Relaxed structures from a DFT study of SiClI3 adsorbed on Mo/Si-terminated tetragonal MoSi2(110)

They can include metastable forms and reference structures, such as a clean host or a free molecule. Learned potentials proposed many of the starting structures, and made any amorphous part.

A slab (ClI3Mo28Si57), relaxed in rev-vdW-DF2 with the first 42 atoms held:
89
Lattice="12.0174 0 0 -6.0044 10.4182 0 0 0 25" pbc="T T F"
Si 10.746 0.245 6
Mo 8.155 0.744 6
Si 5.564 1.243 6
Si 3.021 1.733 6
Mo 0.43 2.232 6
Si 9.857 2.732 6
Si 7.314 3.222 6
Mo 4.723 3.721 6
Si 2.132 4.22 6
Si -0.411 4.71 6
Mo -3.002 5.209 6
Si 6.424 5.708 6
Si 3.881 6.198 6
Mo 1.29 6.697 6
Si -1.301 7.197 6
Si -3.844 7.686 6
Mo 5.583 8.186 6
Si 2.992 8.685 6
Si 0.449 9.175 6
Mo -2.142 9.674 6
Si -4.733 10.173 6
Mo 0 0 8.274
Si 9.426 0.499 8.274
Si 6.884 0.989 8.274
Mo 4.293 1.488 8.274
Si 1.702 1.988 8.274
Si -0.841 2.477 8.274
Mo 8.585 2.977 8.274
Si 5.994 3.476 8.274
Si 3.451 3.966 8.274
Mo 0.86 4.465 8.274
Si -1.731 4.964 8.274
Si 7.744 5.454 8.274
Mo 5.153 5.953 8.274
Si 2.562 6.452 8.274
Si 0.019 6.942 8.274
Mo -2.572 7.441 8.274
Si 6.854 7.941 8.274
Si 4.312 8.431 8.274
Mo 1.721 8.93 8.274
Si -0.871 9.429 8.274
Si -3.413 9.919 8.274
Mo 8.149 0.744 10.508
Mo 0.426 2.225 10.519
Mo 4.722 3.729 10.52
Mo -3.001 5.22 10.522
Mo 1.289 6.7 10.509
Mo -2.142 9.661 10.523
Si 10.739 0.246 10.572
Si 5.564 1.244 10.557
Si 3.019 1.731 10.554
Si 9.854 2.731 10.564
Si 7.311 3.224 10.56
Si 2.133 4.22 10.563
Si -0.413 4.711 10.559
Si 6.422 5.718 10.58
Si 3.875 6.199 10.573
Si -1.297 7.195 10.569
Si -3.85 7.688 10.613
Mo 5.58 8.186 10.555
Si 2.99 8.687 10.563
Si 0.449 9.175 10.567
Si -4.736 10.164 10.581
Mo 4.288 1.482 12.703
Mo 8.578 2.984 12.712
Mo 0.855 4.461 12.708
Mo 1.726 8.937 12.722
Mo -0.006 0.032 12.77
Si 9.389 0.516 12.804
Si 6.903 0.988 12.819
Si 1.694 2.018 12.809
Si -0.822 2.502 12.811
Si 5.97 3.438 12.808
Si 3.463 3.936 12.811
Si -1.75 4.932 12.81
Si 7.761 5.451 12.796
Mo 5.135 5.923 12.775
Si 2.515 6.452 12.814
Si 0.053 6.943 12.817
Mo -2.538 7.436 12.784
Si 4.334 8.428 12.809
Si -0.874 9.457 12.811
Si -3.391 9.924 12.798
Si 6.84 7.938 13.109
I 0.035 0.105 15.591
I 5.148 5.831 15.598
I -2.45 7.412 15.624
Si 6.887 7.926 15.711
Cl 6.871 7.935 17.843

A slab (ClI3Mo28Si57), relaxed in rev-vdW-DF2 with the first 42 atoms held:
89
Lattice="12.0174 0 0 -6.0044 10.4182 0 0 0 25" pbc="T T F"
Si 10.746 0.245 6
Mo 8.155 0.744 6
Si 5.564 1.243 6
Si 3.021 1.733 6
Mo 0.43 2.232 6
Si 9.857 2.732 6
Si 7.314 3.222 6
Mo 4.723 3.721 6
Si 2.132 4.22 6
Si -0.411 4.71 6
Mo -3.002 5.209 6
Si 6.424 5.708 6
Si 3.881 6.198 6
Mo 1.29 6.697 6
Si -1.301 7.197 6
Si -3.844 7.686 6
Mo 5.583 8.186 6
Si 2.992 8.685 6
Si 0.449 9.175 6
Mo -2.142 9.674 6
Si -4.733 10.173 6
Mo 0 0 8.274
Si 9.426 0.499 8.274
Si 6.884 0.989 8.274
Mo 4.293 1.488 8.274
Si 1.702 1.988 8.274
Si -0.841 2.477 8.274
Mo 8.585 2.977 8.274
Si 5.994 3.476 8.274
Si 3.451 3.966 8.274
Mo 0.86 4.465 8.274
Si -1.731 4.964 8.274
Si 7.744 5.454 8.274
Mo 5.153 5.953 8.274
Si 2.562 6.452 8.274
Si 0.019 6.942 8.274
Mo -2.572 7.441 8.274
Si 6.854 7.941 8.274
Si 4.312 8.431 8.274
Mo 1.721 8.93 8.274
Si -0.871 9.429 8.274
Si -3.413 9.919 8.274
Mo 8.155 0.73 10.522
Mo 0.424 2.231 10.508
Mo 4.718 3.715 10.519
Mo -3.003 5.218 10.52
Mo 1.294 6.709 10.521
Mo 5.58 8.189 10.512
Si 10.746 0.245 10.569
Si 5.56 1.237 10.577
Si 3.012 1.735 10.571
Si 9.857 2.732 10.557
Si 7.312 3.221 10.553
Si 2.13 4.218 10.564
Si -0.414 4.71 10.558
Si 6.425 5.71 10.564
Si 3.879 6.199 10.56
Si -1.305 7.205 10.576
Si -3.852 7.688 10.574
Si 2.996 8.684 10.569
Si 0.445 9.176 10.613
Mo -2.145 9.674 10.556
Si -4.735 10.174 10.566
Mo 0.005 0.007 12.724
Mo 8.581 2.971 12.702
Mo 0.855 4.471 12.71
Mo 5.147 5.95 12.71
Si 9.421 0.526 12.813
Si 6.904 1.005 12.783
Mo 4.29 1.519 12.768
Si 1.668 2.001 12.808
Si -0.82 2.475 12.82
Si 5.987 3.51 12.807
Si 3.471 3.991 12.814
Si -1.754 4.925 12.807
Si 7.758 5.425 12.814
Si 2.542 6.422 12.812
Si 0.031 6.929 12.781
Mo -2.585 7.412 12.773
Si 6.81 7.941 12.819
Si 4.344 8.431 12.822
Mo 1.744 8.925 12.79
Si -3.389 9.915 12.819
Si -0.884 9.428 13.071
Cl 1.673 8.937 15.33
I 4.455 1.552 15.584
I -2.436 7.302 15.59
Si -0.61 9.372 15.618
I -0.369 9.332 18.149
